Simulation summary

Task: estimate the HSE06-D3(BJ)//r²SCAN+rVV10 with a CCSD(T) cluster correction result for the etch step (*O)2SiF2 + FNO(g) → (*O)SiF3 + *ONO (FNO breaking the Si-O back bond; once the site has reacted with 1 HF) on (101) surface of α-cristobalite SiO$_{2}$ with 4.9 fluorine atoms per square nanometer (1.63 nm² cell) (remark: r2SCAN+rVV10 missed its lab check on barriers; a lower path may exist).
Answer: activation barrier (from the adsorbed state) 0.70 eV, transition-state energy (relative to the separated reactants) 0.55 eV, reverse barrier 0.70 eV and overall barrier (largest rise from any state to a later one) 0.70 eV

Q: What does ωB97M-V//r²SCAN+rVV10 with a CCSD(T) cluster correction give for the etch step (*Si)2SiF2 + HF(g) → (*Si)SiF3 + *SiH (HF breaking the Si-Si back bond; once the site has reacted with 1 HF) on Si(100)-(2×1) passivated with one H per dimer atom (two per dimer) (1.18 nm² cell) (remark: r2SCAN+rVV10 missed its lab check on barriers)?
A: The activation barrier (from the adsorbed state) is 1.87 eV, the transition-state energy (relative to the separated reactants) is 1.60 eV and the reverse barrier is 2.88 eV.

Task: estimate the optB88-vdW//r²SCAN+rVV10 result for the reaction HfCp(OMe)3 → Hf(C5H5)(OMe)2* + OMe* (HfCp(OMe)3 = (cyclopentadienyl)trimethoxohafnium) on bare Mo(110) (1.12 nm² cell) (remark: r2SCAN+rVV10 missed its lab check on barriers).
Answer: activation barrier (from the adsorbed state) 0.55 eV and transition-state energy (relative to the separated reactants) -2.45 eV

Task: estimate the ωB97M-V//r²SCAN+rVV10 with a CCSD(T) cluster correction result for the reaction N-H* + SiH2Cl2 → N-SiH2Cl* + HCl (first ligand exchange) on β-Si3N4(0001) with 6.0 NH2 and 6.0 NH per nm² (1.50 nm² cell) (remark: r2SCAN+rVV10 missed its lab check on barriers; the saddle may be that of another motion).
Answer: activation barrier (from the adsorbed state) 0.37 eV, transition-state energy (relative to the separated reactants) -0.12 eV, reverse barrier (from the adsorbed products) 0.48 eV and overall barrier (largest rise from any state to a later one, desorption included) 0.56 eV

Task: estimate the ωB97M-V//r²SCAN+rVV10 result for the reaction aniline → NHPh* + H* (by N-H scission) on amorphous InGaZnO$_{4}$ with 6.9×10¹⁴ OH/cm² (1.16 nm² cell) (remark: r2SCAN+rVV10 missed its lab check on barriers; one patch of a glass that a learned potential made; the slab has a lower form).
Answer: activation barrier (from the adsorbed state) 0.58 eV and transition-state energy (relative to the separated reactants) -0.70 eV

Task: estimate the HSE06-D3(BJ)//r²SCAN+rVV10 result for the reaction N-GaMe2* + H → N-GaMe* + CH4 (ligand's removal by a hydrogen atom; following N-H* + GaMe3 → N-GaMe2* + CH4; the grafted Ga is bonded to one N and one NH2 of the surface) on GaN(10-10) with adsorbed NH$_{2}$ (one per top Ga) and H (one per top N) (0.99 nm² cell) (remark: not checked against measurements; a higher saddle may lie on the way; a lower path may exist; the saddle covers only part of the step; the saddle may be that of another motion).
Answer: activation barrier (from the adsorbed state) 0.85 eV, transition-state energy (relative to the separated reactants) 1.17 eV and overall barrier (largest rise from any state to a later one, desorption included) 1.17 eV

Task: estimate the rev-vdW-DF2//r²SCAN+rVV10 result for the reaction BH3(g) → BH2* + H* (dissociative adsorption) at the two atoms of one dimer (bare Ge and bare Ge) on clean Ge(3 ML)/Si(001)-(2×1) (2.36 nm² cell) (remark: r2SCAN+rVV10 missed its lab check on barriers).
Answer: activation barrier (from the adsorbed state) 0.19 eV, transition-state energy (relative to the separated reactants) -0.98 eV and reverse barrier 0.18 eV

Q: What does HSE06-D3(BJ)//r²SCAN+rVV10 give for the reaction AsH3 → AsH2* + H* on amorphous HfO$_{2}$ with 6.7×10¹⁴ OH/cm² (1.19 nm² cell) (remark: r2SCAN+rVV10 missed its lab check on barriers; one patch of a glass that a learned potential made)?
A: The activation barrier (from the adsorbed state) is 2.02 eV and the transition-state energy (relative to the separated reactants) is 1.33 eV.